First-principles data

We ran transition-state theory on rev-vdW-DF2//r²SCAN+rVV10 (no better than guessing on published processes) on the initial uptake of MoCl5 after the inhibitor HCOOH (100 Pa; a layer with a one-molecule gap in each cell wherever it stays) on bare TiN(100) versus amorphous SiO₂ with 4.1 OH per nm² (precursor at 10 Pa) (remark: this method missed its lab check on sticking probabilities; first steps on ideal surfaces, not a film's selectivity; one patch of a glass that a learned potential made; the limits are for a further step that takes 1 s or no time; the slab has a lower form; this approach missed its lab check on selectivity; uptake on SiO2 may be too low; uptake on TiN(100) may be too high) and found that its lower limit of log10 of the uptake rate on TiN(100) over that on SiO2 (250 °C) is 9.1 and its upper limit of log10 of the uptake rate on TiN(100) over that on SiO2 (250 °C) is 13.7.